According to r2SCAN meta-GGA, BaNiRhP2 (I-4m2) has a density of states within about 0.2 eV of the Fermi level of 0.774 states/eV per atom.

At the DFT (PBEsol) level, Zn9Li (P4/mmm) shows a density of states within about 0.2 eV of the Fermi level of 0.301 states/eV per atom.

According to revTPSS, TiTaCr4 (F-43m) has a density of states within about 0.2 eV of the Fermi level of 0.613 states/eV per atom.

According to r2SCAN meta-GGA, ZnAsTe (Pmn21) has a density of states within about 0.2 eV of the Fermi level of 0.379 states/eV per atom, a Drude plasma energy (mean over directions) of 4.469 eV and a resistivity times mean free path, ρλ (mean over directions) of 17.73 10⁻¹⁶ Ω m².

According to DFT-LDA, MgCu3B (Pm-3m) has a density of states within about 0.2 eV of the Fermi level of 0.313 states/eV per atom.

At the r2SCAN meta-GGA level, Fe3CuNi2Ge2 (Fmmm) shows a density of states within about 0.2 eV of the Fermi level of 0.559 states/eV per atom, a spin polarisation near the Fermi level of -13.54 % and a largest spin moment on one atom of 2.768 μB.

According to DFT (PBEsol), BaPt2Ni (R-3m) (with the lattice vectors of BaIr2Ni) has a density of states within about 0.2 eV of the Fermi level of 0.782 states/eV per atom, a mean Fermi velocity of 4.424 10⁵ m/s, a Drude plasma energy (mean over directions) of 5.026 eV, a Drude plasma energy (in the basal plane) of 6.033 eV, a Drude plasma energy (along c) of 1.725 eV and a resistivity times mean free path, ρλ (mean over directions) of 10.72 10⁻¹⁶ Ω m².

According to HSE06 hybrid DFT, FeCo2NiN (P4/mmm) (with the lattice vectors of FeCo2PdN) has a density of states within about 0.2 eV of the Fermi level of 0.148 states/eV per atom, a spin polarisation near the Fermi level of -47.02 % and a largest spin moment on one atom of 3.281 μB.